First-principles data

Task: estimate the DFT (PBEsol) result for the (001) surface plane of β-nickel hydride (5.6 Å film) (remark: doubtful: it includes the strain energy of another functional's geometry).
Answer: specific surface energy 1.6 J/m²

Q: What does DFT (PBEsol) give for the (101̄0) surface plane of Pb₃STe₂ [P3̄m1, #164] (11.7 Å film)?
A: The valence band maximum below the vacuum level is 4.6 eV.

Task: estimate the DFT (r2SCAN) result for the (110) surface of Sc3Al2N5 [C2/m] (11.6 Å film).
Answer: valence band maximum below the vacuum level 4.8 eV

Task: estimate the DFT (PBEsol) result for the (11-20) surface of TiHfCN [R-3m] (6.3 Å film).
Answer: ⟨dNN⟩ 2.043 Å, distance between the top and bottom atomic planes of the slab 4.681 Å and shortest nearest-neighbor distance 1.973 Å

Q: What does DFT (LDA) give for a thin (001)-oriented layer of VW₂ (about 13 Å thick ({110} on the underlying cubic axes), with Cr for the outermost W)?
A: The DOS within ~0.2 eV of EF is 0.877 states/eV per atom.

Q: What does DFT (PBE) give for GaAlSb₂ [P4̄m2, #115]?
A: The lattice parameter a is 4.394 Å, the c is 6.209 Å, the ρ is 4.712 g cm⁻³, the ⟨dNN⟩ is 2.690 Å and the average distance from Ga to its 4 nearest neighbors is 2.691 Å.

Task: estimate the DFT (PBE) result for Hf2P2S [P-3m1].
Answer: c 7.260 Å

Q: What does DFT (PBE) give for SnHf₂SiO₈ [P2, #3]?
A: The heat of formation is -2.8 eV/atom.

Q: What does DFT (PBE) give for AgRh [P4/mmm, #123] (remark: doubtful: it includes the strain energy of another functional's geometry)?
A: The ΔE_mix vs. Fm3̄m Rh and Fm3̄m Ag is 340.2 meV atom⁻¹.

Task: estimate the TPSS result for L10 PdPt.
Answer: theoretical band-gap energy 0.0 eV

Q: What does PBE+D3(BJ) give for a neutral tellurium self-interstitial in arsenic telluride (As₂Te₃) [C2/m, #12] (30-atom cell)?
A: The greatest distance moved by any host atom is 1.001 Å.

Q: What does DFT (LDA) give for a neutral gold-on-thorium antisite defect in ThAu [Cmcm, #63] (24-atom cell)?
A: The DOS within ~0.4 eV of EF is 1.009 states/eV per atom.

Task: estimate the DFT (PBEsol) result for the (110) surface plane of zircon-type scandium phosphate (4.7 Å film).
Answer: ⟨dNN⟩ 1.643 Å, distance between the top and bottom atomic planes of the slab 4.171 Å and shortest nearest-neighbor distance 1.538 Å

Q: What does PET-MAD-S 1.6 (machine-learned potential) give for a neutral titanium-on-hafnium antisite defect in Hf₂TiC₃ [P3̄m1, #164] (24-atom cell, from the pure elements)?
A: The formation energy E_f is 0.3 eV.

Task: estimate the DFT (LDA) result for the (010) surface plane of BeCd₄Se₂Te₃ [Cm, #8] (8.7 Å film) (remark: doubtful: it includes the strain energy of another functional's geometry).
Answer: specific surface energy 0.4 J/m²

Q: What does DFT (PBEsol) give for the (112̄0) surface plane of MgCd₂O₃ [P3m1, #156] (6.9 Å film)?
A: The E_vac − E_CBM is 4.6 eV.

Q: What does DFT (PBE) give for WVO₄ [Cmmm, #65]?
A: The DOS within ~0.2 eV of EF is 0.455 states/eV per atom, the electron spin polarization in an energy window around EF is 57.11 % and the maximum local spin moment is 1.350 Bohr magnetons.

Q: What does DFT (PBEsol) give for a neutral missing zirconium atom in rock-salt zirconium carbide [Fm3̄m, #225] (32-atom cell, Zr-rich) (remark: doubtful: it includes the strain energy of another functional's geometry)?
A: The formation energy E_f is 9.4 eV.

Task: estimate the DFT (r2SCAN) result for Al2InB3Sb6 [Cm].
Answer: average distance from Sb to its 3 nearest neighbors 2.462 Å

Q: What does HSEsol give for a sheet of ScFeCl6 [R3] (2 layers)?
A: The maximum local spin moment is 4.091 Bohr magnetons.

Task: estimate the DFT (LDA) result for a neutral missing selenium atom (site 1 of 4) in Hg₂Al₃InSe₈ [C2, #5] (28-atom cell, from the pure elements) (remark: doubtful: it includes the strain energy of another functional's geometry).
Answer: formation energy E_f 2.6 eV

Q: What does DFT (PBEsol) give for a neutral Co-on-Ni antisite in CoNiSi4 [P4/mmm] (24-atom cell)?
A: The DOS within ~0.4 eV of EF is 0.221 states/eV per atom.

Q: What does DFT (r2SCAN) give for iron distannide (FeSn₂) [I4/mcm, #140] (remark: not the ground state)?
A: The net magnetic moment μ is 0.6 μB per atom.

Q: What does PET-OMAD-S (machine-learned potential) give for the (112̄0) surface plane of CuGa₂SiN₄ [P6̄m2, #187] (6.4 Å film)?
A: The specific surface energy is 1.8 J/m².